## tetragonal Pt2Sb (platinum antimonide) in I4/mmm
r²SCAN results
magnetization M: 0.00 Bohr magnetons per atom